DFT results

| Compound | Symmetry | System | Theory | Remark | Result |
|---|---|---|---|---|---|
| ordered W0.25Mo0.75N | Cm | - | r²SCAN+SOC | - | density of states N(E) averaged over approximately E_F ± 0.4 eV 0.355 states/eV per atom |
| CaF2-type PtGa2 | - | neutral Pt self-interstitial (Pt_i), Pt-rich limit, 24-atom supercell | PET-OMat-S (machine-learned potential) | - | formation energy E_f -0.46 eV |
| BN | - | (110) slab, thickness: approx. 9 Å | PBE | - | EA 4.35 eV |
| HfNbO4 | I41/a | (001) surface, 7.8 Å film | PBE | - | average nearest-neighbour interatomic distance 1.967 Å; distance between the top and bottom atomic planes of the slab 7.168 Å; minimum distance between any two atoms 1.938 Å |
| corundum-type In2O3(0001) | - | thickness t = 9.7 Å | PBEsol | - | average nearest-neighbour interatomic distance 2.083 Å; distance between the top and bottom atomic planes of the slab 7.364 Å; minimum distance between any two atoms 1.994 Å |
| Cu3Au-type Ni3In | - | neutral interstitial N (N_i), 32-atom supercell | PBE | doubtful | density of states N(E) averaged over approximately E_F ± 0.4 eV 0.857 states/eV per atom; spin polarisation near the Fermi level -3.50 %; net μ_spin per cell 0.512 Bohr magnetons |
| Sc2Se2Te | R3m | substitutional P on the Se site (P_Se) (3-fold site), doped with 25% phosphorus and biaxially strained by -1% in the (0001) plane | PBE+D3(BJ) | - | unit-cell edge length a 3.841 Å; c 27.71 Å; average distance from the dopant site to its 3 nearest neighbors 2.574 Å; relative change in volume per atom -2.875 % |
| B2 AgCd | - | neutral Ag vacancy (V_Ag), 32-atom supercell | WC | - | density of states N(E) averaged over approximately E_F ± 0.4 eV 0.290 states/eV per atom |
| ordered Mg0.75Zn0.25O | C2/m | neutral Mg vacancy (V_Mg) (site 2 of 2), 32-atom supercell | PBEsol | - | mean outward relaxation of the nearest neighbours around the defect 0.148 Å; largest displacement of a host atom 0.158 Å |
| RuNi | R-3m | - | PBEsol | - | volume per atom 12.0 Å3/atom |
| CaCd2P2(11-20) | P-3m1 | thickness t = 6.4 Å | PBE+D3 | - | EA 3.79 eV |
| Al3GaO6 | Cm | - | PET-OMAD-S (machine-learned potential) | - | volume per atom 9.8 Å3/atom |
| HfTiS2Se2 | P2/m | free-standing 2D crystal, 2-layer-thick film | rVV10 | - | ionization potential 5.70 eV |
| Na2CuTiS4 | P-6m2 | substitutional Ta on the Ti site (Ta_Ti), on 1 of 4 sublattice sites | PBE | doubtful | density of states N(E) averaged over approximately E_F ± 0.4 eV 0.510 states/eV per atom |
| Os2P2NCl(010) | Pc | thickness t = 16.8 Å | LDA | - | computed electronic band gap 0.00 eV |
| VSn2S6 | C2/m | - | PBE+D3(BJ) | - | density of states N(E) averaged over approximately E_F ± 0.2 eV 0.405 states/eV per atom; spin polarisation near the Fermi level 87.14 %; largest atomic spin magnetic moment 1.035 Bohr magnetons |